{"formula": "Tl2HfBr4F2", "sg": "C2/m", "xc": "r²SCAN+rVV10 shifted to the HSE06 gap", "index of refraction at 589 nm for light polarized 45° from the c-axis": 1.96, "index of refraction along b at a wavelength of 589 nm": 2.14, "n (λ = 589 nm, E at 34° to a)": 2.20}
{"formula": "C13H12MnN8", "sg": "P-1", "xc": "r²SCAN+rVV10 shifted to the HSE06 gap", "n (λ = 589 nm, E at 43° to a)": 1.61, "refractive index at 589 nm in a direction 46° from the b axis": 2.12, "refractive index at 589 nm in a direction 49° from the b axis": 2.23}